Calculated properties

Crystal  Symmetry  Case  Theory  Remark  Result
MoAl2  #141  -  DFT-LDA  doubtful: the average over energy may be far from the value at the Fermi level itself, and can even change the other way  average DOS within approximately ±0.4 eV of the Fermi level 0.793 states/eV per atom
Co3NiSi8  C2/m  +1% biaxial strain in the (001) plane  DFT (PBEsol)  -  average DOS within approximately ±0.4 eV of the Fermi level 0.269 states/eV per atom; strain energy per atom 2.046 meV atom⁻¹; average of the two in-plane principal stresses (tension taken as positive) 2.700 GPa
ZrCo6Ge3Si3  P-6m2  at 1.5 GPa  optB88-vdW  -  average DOS within approximately ±0.4 eV of the Fermi level 0.652 states/eV per atom
TiSiGe  #62  in the unit cell of TiNiGe  DFT (PBEsol)  -  average DOS within approximately ±0.4 eV of the Fermi level 0.392 states/eV per atom
WPt3SSe7  P3m1  -  DFT-LDA  -  average DOS within approximately ±0.4 eV of the Fermi level 0.341 states/eV per atom
TiMo3Se3Te5  #156  ε_biax = +1.5% in the (0001) plane  optB88-vdW  -  average DOS within approximately ±0.4 eV of the Fermi level 0.275 states/eV per atom
Mg10AlAs  #38  -  MS2  -  average DOS within approximately ±0.4 eV of the Fermi level 0.368 states/eV per atom
HfZr5N6  #12  -  DFT (r2SCAN)  -  average DOS within approximately ±0.4 eV of the Fermi level 0.295 states/eV per atom
W2MoReSe8  #156  +2% strain along the [1-100] axis, no transverse cell relaxation  PBE+D3(BJ)  -  average DOS within approximately ±0.4 eV of the Fermi level 0.253 states/eV per atom; spin polarisation of the electronic states near the Fermi level 17.36 %; largest local magnetic moment (spin contribution) 0.387 μB; strain energy per atom 2.972 meV atom⁻¹; uniaxial stress (tension positive) 2.726 GPa
diplatinum silicide (Pt2Si)  #62  in the unit cell of Co2Si  DFT (r2SCAN)  -  average DOS within approximately ±0.4 eV of the Fermi level 0.251 states/eV per atom
CuIn4GaS8  #216  -  DFT (r2SCAN)  -  average DOS within approximately ±0.4 eV of the Fermi level 0.056 states/eV per atom
HfZr5Ti4Si6  #38  ε_biax = +3% in the (001) plane  revPBE  -  average DOS within approximately ±0.4 eV of the Fermi level 0.658 states/eV per atom
TiRu2IrO8  #10  uniaxially strained by +0.8% along [100]  vdW-DF2  -  average DOS within approximately ±0.4 eV of the Fermi level 0.625 states/eV per atom; strain energy per atom 0.219 meV atom⁻¹; uniaxial stress (tension positive) 0.724 GPa
NbMo3Se8  #25  -  DFT (r2SCAN)  -  average DOS within approximately ±0.4 eV of the Fermi level 0.257 states/eV per atom
SnGeSi2Se8  #47  -  PBE+D3  -  average DOS within approximately ±0.4 eV of the Fermi level 0.505 states/eV per atom
Ni2H  #166  alternating spin-up and spin-down (0001) planes  DFT (PBE)  doubtful  average DOS within approximately ±0.4 eV of the Fermi level 1.057 states/eV per atom
Fe3GaC  Pm-3m  no spin  rSCAN  -  average DOS within approximately ±0.4 eV of the Fermi level 1.191 states/eV per atom
MoSiC2  #156  -  RPBE  -  average DOS within approximately ±0.4 eV of the Fermi level 0.407 states/eV per atom
delta3-molybdenum mononitride  -  -  DFT (PBE)  -  average DOS within approximately ±0.4 eV of the Fermi level 0.400 states/eV per atom
Ta3CN2  #44  +2.25% shear, axes [001] and [100]  DFT (PBEsol)  -  average DOS within approximately ±0.4 eV of the Fermi level 0.229 states/eV per atom; strain energy per atom 3.204 meV atom⁻¹; shear stress component 4.008 GPa
CoPt3Si8  #65  uniaxially strained by +3% along [001]  DFT (PBE)  -  average DOS within approximately ±0.4 eV of the Fermi level 0.207 states/eV per atom; uniaxial stress (tension positive) 3.431 GPa
MgNiFe4O8  #160  -  DFT (PBE)  doubtful  average DOS within approximately ±0.4 eV of the Fermi level 0.456 states/eV per atom
RuCo2NiSi8  #123  at 4 GPa  LAK  -  average DOS within approximately ±0.4 eV of the Fermi level 0.297 states/eV per atom
Pb3Si3P8  #6  -  DFT (PBE)  -  average DOS within approximately ±0.4 eV of the Fermi level 0.264 states/eV per atom
WPtSi  #62  -  DFT (r2SCAN)  -  average DOS within approximately ±0.4 eV of the Fermi level 0.516 states/eV per atom
WTi2SnS8  #12  uniaxially strained by -2% along [001]  DFT (PBE)  -  average DOS within approximately ±0.4 eV of the Fermi level 0.383 states/eV per atom; strain energy per atom 2.097 meV atom⁻¹; uniaxial stress (tension positive) -1.429 GPa
Pb2Si4CGe5  #156  at 1.5 GPa  r2SCAN+rVV10  -  average DOS within approximately ±0.4 eV of the Fermi level 0.308 states/eV per atom
NaScN2I2  #127  -  DFT (PBEsol)  -  average DOS within approximately ±0.4 eV of the Fermi level 0.371 states/eV per atom
Hf3NbO8  #38  -  DFT (PBEsol)  -  average DOS within approximately ±0.4 eV of the Fermi level 0.308 states/eV per atom
Ti2ZrNbGe2Si6  #21  (010) in-plane biaxial strain of +1.6%, no out-of-plane cell relaxation  DFT (r2SCAN)  -  average DOS within approximately ±0.4 eV of the Fermi level 0.288 states/eV per atom; average of the two in-plane principal stresses (tension taken as positive) 4.774 GPa
Mn3PtN  #115  -  DFT-LDA  -  average DOS within approximately ±0.4 eV of the Fermi level 0.910 states/eV per atom; largest local magnetic moment (spin contribution) 2.675 μB
Co6GeSi5  Pmm2  -  DFT (PBEsol)  -  average DOS within approximately ±0.4 eV of the Fermi level 0.695 states/eV per atom; spin polarisation of the electronic states near the Fermi level -5.71 %; largest local magnetic moment (spin contribution) 0.417 μB